First-principles data

formula & symmetry & system & theory & remark & result \\
\hline
BaMg6Ag4 & P-6m2 & - & HSE06 & - & density of states within about 0.4 eV of the Fermi energy 0.441 states/eV per atom \\
La$_4$Cu$_4$O$_4$SSe$_3$ & P4mm, No. 99 & point defect $\mathrm{Gd_{La}}$ (site 3 of 3), 1 in 8 & r2SCAN & - & net spin magnetization integrated over the cell 7 Bohr magnetons; highest spin moment of any atom 6.912 Bohr magnetons \\
(100)-oriented La$_3$Al$_2$Sn$_2$ surface & Immm, No. 71 & 6.6 Å film & PBEsol & - & E$_{vac}$ − E$_F$ 3.48 eV \\
ordered Sc$_{0.75}$In$_{0.125}$Al$_{0.125}$N & P$\bar{4}$2m, No. 111 & point defect $\mathrm{V_{Sc}}^{0}$ (site 2 of 3), 32-atom cell, from the pure elements & PET-OMat-S+D3(BJ) (machine-learned potential) & doubtful: the cell, or its vacuum, may be too small for this result & formation energy 9.34 eV \\
L12 Mn3Ge & Pm-3m & Co substituting for Ge, 1 in 8 & PBEsol & doubtful & density of states within about 0.4 eV of the Fermi energy 1.142 states/eV per atom; spin polarization P close to the Fermi level 40.49 %; net spin magnetization integrated over the cell 35.01 Bohr magnetons; highest spin moment of any atom 1.834 Bohr magnetons \\
(001)-oriented PtNiSi surface & P4/nmm, No. 129 & 12.0 Å film & HSE06 & - & density of states within about 0.2 eV of the Fermi energy 0.166 states/eV per atom \\
RbBaRhF$_6$ & F$\bar{4}$3m, No. 216 & point defect $\mathrm{Ca_{Rb}}$, 1 in 4 & PBEsol & doubtful: the moment doesn't fit the electron count, so bands are partly filled on this k-mesh & net spin magnetization integrated over the cell 0.816 Bohr magnetons; highest spin moment of any atom 0.142 Bohr magnetons \\
(101)-oriented rubidium hexaiodopalladate surface & I4/m, No. 87 & 19.0 Å film & LAK & - & electron affinity 5.13 eV \\
ordered In$_{0.25}$Ga$_{0.75}$Sb & Pm, No. 6 & point defect $\mathrm{Sb_{Ga}}^{0}$ (site 1 of 3), 32-atom cell & PBEsol & - & computed energy separation between the highest filled and lowest empty states 0.000 eV \\
AuAg$_4$In & P3m1, No. 156 & - & HSE06 & - & density of states within about 0.2 eV of the Fermi energy 0.254 states/eV per atom \\
Mg7PTe8 & Fmm2 & close pair & DD-r2SCANH & - & computed maximum bandgap in the neighbourhood of the Fermi energy 1.646 eV; computed energy separation between the highest filled and lowest empty states 1.646 eV \\
(110)-oriented Ir$_2$ZnGa surface & P4/mmm, No. 123 & 8.5 Å film & r2SCAN & - & E$_{vac}$ − E$_F$ 5.02 eV \\
Ta$_2$AlC MAX phase & P6$_3$/mmc, No. 194 & point defect $\mathrm{Ca_{Ta}}$, 1 in 16 & HSE06 & - & density of states within about 0.4 eV of the Fermi energy 0.239 states/eV per atom \\
ScZn$_2$Ge & P4/mmm, No. 123 & point defect $\mathrm{H_{i}}^{0}$, 32-atom cell & r2SCAN & - & density of states within about 0.4 eV of the Fermi energy 0.278 states/eV per atom \\
(110)-oriented Zr$_3$ZnN surface & Cmcm, No. 63 & 6.4 Å film & PBEsol & - & computed E$_{gap}$ 0.00 eV \\
ScSbTe & I4/mmm & - & r2SCAN & - & enthalpy of formation -0.96 eV atom⁻¹ \\
Ta4ScV7 & P2/m & far pair & TPSS & doubtful: the average over energy may be far from the value at the Fermi level itself, and can even change the other way & density of states within about 0.4 eV of the Fermi energy 1.371 states/eV per atom \\
Mg$_4$TiSiO$_8$ & C2/m, No. 12 & point defect $\mathrm{V_{Mg}}^{0}$ (6-fold site), 28-atom cell & r2SCAN & - & mean outward NN displacement Δr around the defect 0.108 Å; maximum change in position of a host atom 0.218 Å \\
Al$_2$Si$_2$P$_3$Br$_3$ & P31m, No. 157 & - & PET-OMAD-S+D3(BJ) (machine-learned potential) & - & stiffness matrix element C44 16.82 GPa; ν$_{VRH}$ 0.146 \\
EuHfS$_3$ & Pnma, No. 62 & - & HISS & - & net spin moment 1.40 μ_B/atom \\
TiNbCo4Ag2 & P-4m2 & W substituting for Nb, 1 in 4 & r2SCAN & doubtful & cell length a 3.709 Å; c-axis lattice parameter 7.831 Å; average nearest-neighbor distance at the 12-coordinate dopant site 2.661 Å; change in cell volume per atom -0.043 % \\
Li$_2$MnBr$_4$ & Cmmm, No. 65 & point defect $\mathrm{Pt_{Li}}$, 1 in 8 & r2SCAN & - & substitution energy 5.10 eV \\
Sr$_3$RhIn$_3$Sn$_2$ & P31m, No. 157 & point defect $\mathrm{V_{Sn}}^{0}$, 27-atom cell, from the pure elements & PBEsol & - & formation energy 1.03 eV \\
ScMoO$_4$F & C2/m, No. 12 & point defect $\mathrm{V_{O}}^{0}$ (site 2 of 3), 28-atom cell, from the pure elements & PBEsol & - & formation energy 5.44 eV \\
V$_5$Ir & Cmmm, No. 65 & - & PET-MAD-S 1.6 (machine-learned potential) & - & Voigt–Reuss–Hill shear modulus 62.92 GPa; E$_{Hill}$ 169.5 GPa; ν$_{VRH}$ 0.347; longitudinal acoustic velocity (polycrystalline average) 5.371 km s⁻¹; polycrystalline shear wave velocity 2.600 km s⁻¹; θ$_D$ from the mean sound velocity 367.3 K \\
spinel Mg$_2$VO$_4$ & - & point defect $\mathrm{Cr_{Mg}}$, 1 in 16 & r2SCAN & doubtful: the run may have ended in a false, metastable or unconverged electronic or spin state & density of states within about 0.4 eV of the Fermi energy 0.290 states/eV per atom \\
La$_3$SeS$_2$ & P$\bar{3}$m1, No. 164 & point defect $\mathrm{V_{La}}^{0}$ (next to 6 S), 24-atom cell & AM05 & - & density of states within about 0.4 eV of the Fermi energy 0.517 states/eV per atom \\
Ni$_3$Fe$_3$Cu$_2$ & Cmmm, No. 65 & - & r2SCAN & - & bulk modulus B$_0$ 187 GPa \\
(111)-oriented L12 Ni$_3$Sn surface & - & 6.4 Å film & r2SCAN & - & average nearest-neighbour interatomic distance 2.533 Å; separation of the film's two opposite outermost atomic planes 4.621 Å; minimum interatomic distance 2.509 Å \\
(001)-oriented TiTaB$_3$ surface & Cmcm, No. 63 & 7.7 Å film & PBEsol & - & E$_{vac}$ − E$_F$ 4.32 eV \\
Y$_6$Ni$_2$Li$_3$CuAl$_6$ & P$\bar{6}$, No. 174 & - & r2SCAN & doubtful: it includes the strain energy of another functional's geometry & ΔH$_{mix}$ relative to Y$_3$NiCu$_2$Al$_3$ (P$\bar{6}$2m) and Y$_3$NiLi$_2$Al$_3$ (P$\bar{6}$2m) 3.662 meV atom⁻¹ \\
TaWN$_2$ & P3m1, No. 156 & - & PBEsol & - & density of states within about 0.2 eV of the Fermi energy 0.613 states/eV per atom \\